First-principles data

- α′-Ga2S3 (space group Cc, no. 9), point defect Al_Ga (site 1 of 2), 1 in 16: DFT (r2SCAN) lattice constant a 11.26 Å, lattice constant b 6.460 Å, lattice constant c 7.057 Å, mean distance from the doped site to its 4 nearest neighbours 2.270 Å, change in volume per atom -0.015 %
- SrZn5 (space group P6/mmm), Pd substituting for Zn (6-fold site), 1 in 30: DFT (r2SCAN) lattice constant a 5.488 Å, lattice constant c 4.196 Å, mean distance from the doped site to its 6 nearest neighbours 2.628 Å, change in volume per atom 0.258 %
- orthorhombic Mo2C, point defect B_C, 1 in 8: DFT (r2SCAN) lattice constant a 4.727 Å, lattice constant b 6.068 Å, lattice constant c 5.237 Å, mean distance from the doped site to its 6 nearest neighbours 2.147 Å, change in volume per atom 0.569 %
- TeSO4 (space group Cc): hybrid DFT (HSE06) lattice constant a 7.831 Å, lattice constant b 12.45 Å, lattice constant c 4.518 Å
- θ-TaN (space group P-6m2, no. 187): DFT (r2SCAN) lattice constant a 2.941 Å, lattice constant c 2.889 Å, density 14.96 g/cm³, mean distance to the nearest neighbour 2.229 Å, shortest distance between two atoms 2.229 Å [observed: a = 2.936, c = 2.886 Å (WC type); TaN (hexagonal, P-62m): density = 14.1 g/cm³ (directly measured, not X-ray density)]
- Sr2Hf3O8 (space group C2/m, no. 12), point defect P_O (site 2 of 3), 1 in 16: hybrid DFT (HSE06) lattice constant a 12.24 Å, lattice constant b 6.630 Å, lattice constant c 5.473 Å, mean distance from the doped site to its 2 nearest neighbours 2.595 Å, change in volume per atom 3.526 %
- La2HfZrO7 (space group Imma, no. 74): DFT (r2SCAN) lattice constant a 7.630 Å, lattice constant b 7.636 Å, lattice constant c 10.79 Å
- ordered MgZr0.5Ti0.5, (110) film, about 8 Å thick: DFT (PBEsol) lattice constant a 4.193 Å, lattice constant b 9.444 Å, mean distance to the nearest neighbour 2.889 Å, height between the outermost atoms 6.610 Å
- AuCuIn2Te4 (space group I-4, no. 82), point defect Cd_Au, 1 in 5: DFT (r2SCAN) lattice constant a 6.360 Å, lattice constant c 12.75 Å, mean distance from the doped site to its 4 nearest neighbours 2.841 Å, change in volume per atom 1.482 %
- Cd6S5Te (space group C2, no. 5): DFT (r2SCAN) lattice constant a 13.38 Å, lattice constant b 5.986 Å, lattice constant c 8.469 Å, density 4.965 g/cm³, mean distance to the nearest neighbour 2.568 Å, β of the conventional cell 108.4 °
- Sc4AsTe3 (space group I4/mmm, no. 139), point defect Br_Te (site 1 of 2), 1 in 12: DFT (r2SCAN) lattice constant a 5.745 Å, lattice constant c 11.79 Å, mean distance from the doped site to its 6 nearest neighbours 3.090 Å, change in volume per atom -0.258 %
- Ba2AgGa3 (space group Fmmm, no. 69), point defect K_Ba (next to 2 Ag and 10 Ga), 1 in 8: DFT (r2SCAN) lattice constant a 9.053 Å, lattice constant b 9.866 Å, lattice constant c 15.67 Å, mean distance from the doped site to its 12 nearest neighbours 3.590 Å, change in volume per atom -0.263 %
- Au5Ag4In6 (space group Cm, no. 8), point defect Zn_In (site 1 of 6), 1 in 18: DFT (PBEsol) lattice constant a 7.709 Å, lattice constant b 4.442 Å, lattice constant c 19.25 Å, mean distance from the doped site to its 10 nearest neighbours 2.991 Å, change in volume per atom -0.715 %
- MgMnBi2S4Br2 (space group C2/m, no. 12): DFT (r2SCAN) (remark: not the ground state) lattice constant a 12.73 Å, lattice constant b 3.930 Å, lattice constant c 9.573 Å
- wurtzite-derived MgGeN2, point defect Mn_Mg, 1 in 8: DFT (r2SCAN) lattice constant a 5.497 Å, lattice constant b 6.611 Å, lattice constant c 5.182 Å, mean distance from the doped site to its 4 nearest neighbours 2.109 Å, change in volume per atom 0.273 %
- Rb4Hg2O (space group C2/m, no. 12): DFT (r2SCAN) lattice constant a 17.38 Å, lattice constant b 4.283 Å, lattice constant c 7.267 Å, density 4.660 g/cm³, mean distance to the nearest neighbour 2.801 Å, β of the conventional cell 90.77 °
- Ba2Pd4CuSn3 (space group P-4m2, no. 115), point defect Cs_Ba, 1 in 8: DFT (r2SCAN) lattice constant a 4.669 Å, lattice constant c 10.86 Å, mean distance from the doped site to its 18 nearest neighbours 3.658 Å, change in volume per atom 0.671 %
- SnGe7Se3Te5 (space group Pm, no. 6): DFT (r2SCAN) lattice constant a 8.861 Å, lattice constant b 4.129 Å, lattice constant c 12.45 Å
- Sr2AgGa4Ge3 (space group C222, no. 21), point defect Si_Ge (4-fold site), 1 in 9: DFT (r2SCAN) lattice constant a 6.444 Å, lattice constant b 6.529 Å, lattice constant c 10.28 Å, mean distance from the doped site to its 4 nearest neighbours 2.586 Å, change in volume per atom -0.561 %
- BaMn3As3 (space group P63/m, no. 176): DFT (PBEsol) lattice constant a 8.658 Å, lattice constant c 4.075 Å, density 6.614 g/cm³, mean distance to the nearest neighbour 2.516 Å, shortest distance between two atoms 2.387 Å
- Ir2Rh (space group P-3m1, no. 164): DFT (r2SCAN) lattice constant a 2.708 Å, lattice constant c 6.633 Å, density 19.21 g/cm³, mean distance to the nearest neighbour 2.703 Å, shortest distance between two atoms 2.701 Å
- Ca2Pt3ZnSi4 (space group C222, no. 21): DFT (r2SCAN) lattice constant a 5.864 Å, lattice constant b 5.881 Å, lattice constant c 10.10 Å
- InGa7Te4S4 (space group P3m1, no. 156): r²SCAN+D3(BJ) lattice constant a 3.864 Å, lattice constant c 32.76 Å
- Li3TaO4 (space group P2/c, no. 13): DFT (r2SCAN) lattice constant a 6.007 Å, lattice constant b 5.984 Å, lattice constant c 12.77 Å
- marcasite-type NiSe2 (space group Pnnm, no. 58), point defect Pt_Ni, 1 in 8: DFT (r2SCAN) lattice constant a 4.928 Å, lattice constant b 6.027 Å, lattice constant c 3.680 Å, mean distance from the doped site to its 6 nearest neighbours 2.545 Å, change in volume per atom 1.949 %
- ThPbI5Br (space group Cc, no. 9), point defect Ta_Th, 1 in 4: hybrid DFT (HSE06) lattice constant a 7.642 Å, lattice constant b 13.32 Å, lattice constant c 13.99 Å, mean distance from the doped site to its 6 nearest neighbours 2.756 Å, change in volume per atom -2.803 %
- ordered In0.125Ga0.875As (space group Pm, no. 6), point defect Si_Ga (site 2 of 7), 1 in 14: DFT (r2SCAN) lattice constant a 7.021 Å, lattice constant b 4.061 Å, lattice constant c 13.43 Å, mean distance from the doped site to its 4 nearest neighbours 2.434 Å, change in volume per atom 0.644 %
- Sc4ZnC2Bi (space group P-6m2, no. 187), point defect Hf_Sc (site 2 of 2), 1 in 16: DFT (r2SCAN) lattice constant a 3.378 Å, lattice constant c 14.57 Å, mean distance from the doped site to its 3 nearest neighbours 2.255 Å, change in volume per atom -0.401 %
- LaPtSn (space group P31m, no. 157), point defect In_Sn, 1 in 9: DFT (r2SCAN) lattice constant a 7.690 Å, lattice constant c 4.197 Å, mean distance from the doped site to its 12 nearest neighbours 3.225 Å, change in volume per atom -0.166 %
- Pb5Sn3SSe7 (space group Pm, no. 6), point defect Al_Sn (next to 2 S and 4 Se), 1 in 6: DFT (r2SCAN) lattice constant a 7.416 Å, lattice constant b 4.392 Å, lattice constant c 14.33 Å, change in volume per atom 0.330 %
- AgHgPS4 (space group Pc, no. 7): DFT (r2SCAN) lattice constant a 6.319 Å, lattice constant b 6.487 Å, lattice constant c 9.835 Å
- ordered Ge0.75Si0.25 (space group P21/m, no. 11), point defect Ga_Ge (site 4 of 6), 1 in 24: DFT (r2SCAN) lattice constant a 6.846 Å, lattice constant b 3.955 Å, lattice constant c 13.02 Å, mean distance from the doped site to its 4 nearest neighbours 2.415 Å, change in volume per atom 0.069 %